First-principles data

At the HSE level, a V_O–N complex near the a-Al₂O₃/bixbyite In₂O₃(001) interface (5.2 Å into the amorphous Al2O3 from interface 1) (remark: one site in one model; shallow levels aren't counted; the passivant doesn't stay bonded at the defect; includes a wider rearrangement of the stack) shows a stable charge with the Fermi level at the VBM of bixbyite In2O3 of 4 e and a stable charge with the Fermi level at the CBM of bixbyite In2O3 of -1 e.